Computed values

We ran DFT (r2SCAN) on a Zn atom (neighbours O at 1.87, 1.88 and 1.94 Å; nearest metal Ga at 2.68 Å; 2.35 Å from the defect) at an O vacancy (charge +1; the missing O was bonded to 1 In, 1 Ga and 1 Zn; nearest metals Ga at 1.6 Å, Zn at 2.4 Å, In at 3.3 Å, Zn at 3.3 Å and Zn at 3.4 Å) in low-density non-crystalline InGaZnO$_{4}$ (mass density 5.24 g/cm³) (remark: not checked against measurements; a learned potential made the glass; the isotropic part lacks core polarization; this form is never the stable one in HSE06) and found that its isotropic ⁶⁷Zn hyperfine coupling is 5.2 MHz, its principal ⁶⁷Zn hyperfine value (smallest in size) is 1.1 MHz, its principal ⁶⁷Zn hyperfine value (middle in size) is 2.2 MHz and its principal ⁶⁷Zn hyperfine value (largest in size) is 12.2 MHz.
We ran r2SCAN+rVV10 on a free-standing (111) film of 5 cation layers cut from monoclinic (P21/c) Hf0.5Zr0.5O2 (Hf and Zr in alternate planes, with 3 HCl taken up on each face per 49 Å² cell) (remark: not checked against measurements; sensitive to the arrangement of H; the k-mesh can miss a band edge) and found that its electron affinity (from the bulk band edge, face with the higher vacuum level) is 4.83 eV and its electron affinity (from the bulk band edge, face with the lower vacuum level) is 3.97 eV.
When a bilayer of α-In2Se3-type Ga2S3 (fourfold side down) sliding from AbBcA BcCaB to AbBcA CaAbC stacking (sites lettered from the bottom, anions in capitals) is calculated with rev-vdW-DF2 (remark: not checked against measurements), the lattice constant (fixed at the lone layer's) is 3.616 Å, the change in the electrostatic potential step (vacuum above minus below) is -23.5 mV and the switchable 2D polarization (half the magnitude of the change in the vertical dipole per area) is 0.104 pC/m.
We ran r2SCAN with spin–orbit coupling + Boltzmann transport with a constant mean free path on yttrium tetraboride in P4/mbm (r2SCAN structure) (remark: the same calculation in r2SCAN missed its lab check; so anisotropic that a polycrystal's value can lie far from the mean) and found that its apparent carrier density from the size of the mean Hall coefficient at 295 K is 1.00 ×10²² cm⁻³ and its Hall mobility at 295 K per nm of mean free path is 2.05 cm²/(V s).